zincblende SiGe, N replacing Si, an ordered alloy, charge 0, spin 1/2, about Td symmetry, nucleus: Ge with 4 Si at 2.40 to 2.43 Å, 4.1 Å from the atom with the most spin, mean of 12 alike | DD-PBE0 on HSE06 geometries (remark: the isotropic part lacks core polarization) | a_iso(⁷³Ge) -9.51 MHz | ⁷³Ge anisotropic hf coupling A_aniso (A∥ = A_iso + 2A_aniso) -0.46 MHz
alpha-quartz GeO2 (P3121), vacancy of Ge, charge -3, spin 1/2, about C1 symmetry, nucleus: Ge with 4 O at 1.73 to 1.74 Å, 4.46 Å from the atom with the most spin | r2SCAN on HSE06 geometries (remark: this charge is never the stable one; the isotropic part lacks core polarization) | a_iso(⁷³Ge) 1.13 MHz | ⁷³Ge anisotropic hf coupling A_aniso (A∥ = A_iso + 2A_aniso) 0.04 MHz
α-germanium, Ge self-interstitial, at the measured lattice, charge +1, spin 1/2, about Cs symmetry, nucleus: Ge with 4 Ge at 2.41 to 2.45 Å, 2.41 Å from the atom with the most spin | DD-PBE0 on HSE06 geometries (remark: this charge is never the stable one; the isotropic part lacks core polarization) | a_iso(⁷³Ge) -15.8 MHz | ⁷³Ge anisotropic hf coupling A_aniso (A∥ = A_iso + 2A_aniso) -2.64 MHz